DFT results

Ni6AlZr (P4/mmm); PBEsol (remark: without LO-TO splitting); highest-frequency Γ mode without LO–TO splitting 329 cm⁻¹
Au4Pt4Zr (I4/mmm); PET-OMat-S (machine-learned potential) (remark: without LO-TO splitting); highest-frequency Γ mode without LO–TO splitting 183 cm⁻¹
Co2Ag2Sn3 (Amm2); PET-OMat-S (machine-learned potential) (remark: without LO-TO splitting); highest-frequency Γ mode without LO–TO splitting 204 cm⁻¹
Cd7STe6 (I-4m2); Stillinger-Weber (force field) (remark: without LO-TO splitting); highest-frequency Γ mode without LO–TO splitting 351 cm⁻¹